Computed values

Nb at the Σ5 (310)[001] symmetric tilt grain boundary in fcc Rh, substituting for Rh 2.3 Å from the boundary plane, one solute atom per 0.91 nm²
functional: r²SCAN
remark: this method missed its lab check
segregation energy from a substitutional site in bulk Rh (negative if bound): -0.14 eV

Ni at the coincidence interface of Rh(111) with Ti(0001), substituting for Rh 1.1 Å from the interface plane, one solute atom per 1.00 nm², matched at 16:13 surface cells, rotated by 13.9°, Ti strained by 1.6% and 1.6%
functional: r²SCAN
remark: not checked against measurements; an idealized interface, with no sites tried inside the Ti; a lower structure may exist
segregation energy from a substitutional site in bulk Rh (negative if bound): -0.15 eV

zinc at the coincidence interface of rhodium (111) with silicon-terminated 3C-SiC(111), solute occupying an Rh site 1.0 Å from the interface plane, one per 0.75 nm², surface cells matched 4:3, rotated by 30°, SiC strained 0.7% and 0.7%
functional: r²SCAN
remark: not checked against measurements; an idealized interface, with no sites tried inside the SiC
segregation energy from a substitutional site in bulk Rh (negative if bound): -0.17 eV

silicon at the coincidence-lattice interface of rhodium (111) with the oxygen-terminated (0001) face of α-quartz SiO$_{2}$, areal solute density 1/0.81 nm⁻², commensurate 13:4 surface cells, θ = 13.9°, ε(SiO$_{2}$) = -1.5%, -1.5%
functional: GGA-PBEsol
remark: not checked against measurements; an idealized interface, with no sites tried inside the SiO2; may depend strongly on the coverage
segregation energy from a substitutional site in bulk Rh (negative if bound) (most stable site): -2.79 eV